Calculated properties

Crystal	Case	Functional	Remark	Result
a-SiO2 with an OH site density of 4.1 sites/nm²	reaction O-H* + MoO2Cl2 → O-MoO2Cl* + HCl at a full inhibitor layer of butyltrihydroxysilane (bound by Si(nBu)(OH)3 + H* → SiC4H11O2* + H2O; 2.8 per nm²), less one molecule per cell,, at a gas pressure of 10 Pa, in a 1.45 nm² simulation cell	transition-state theory on r2SCAN+rVV10	not checked against measurements; one patch of a glass that a learned potential made; the slab has a lower form; with estimated vibrations	log10 of the net rate per site in s⁻¹ at 250 °C, ignoring competing reactions 4.1; log10 of the net rate per site in s⁻¹ at 400 °C, ignoring competing reactions 3.2; log10 of the net rate per site in s⁻¹ at 550 °C, ignoring competing reactions 2.4
amorphous Si3N4 with 4.3 NH2 and 4.3 NH per nm²	reaction N-H* + Hf(NMe2)4 → N-Hf(NMe2)3* + HNMe2 (Hf(NMe2)4 = tetrakis(dimethylamido)hafnium) at a full inhibitor layer of butylamine (bound by BuNH2 → C4H11N*; 1.7 per nm²), less one molecule per cell,, 1.16 nm² cell, gas at 10 Pa	transition-state theory on rev-vdW-DF2//r2SCAN+rVV10	not checked against measurements; its edge-sharing tetrahedra may be unusually reactive; one patch of a glass that a learned potential made; the slab has a lower form; with estimated vibrations	log10 of the net rate per site in s⁻¹ at 150 °C, ignoring competing reactions 2.7; log10 of the net rate per site in s⁻¹ at 250 °C, ignoring competing reactions 1.0; log10 of the net rate per site in s⁻¹ at 350 °C, ignoring competing reactions -0.2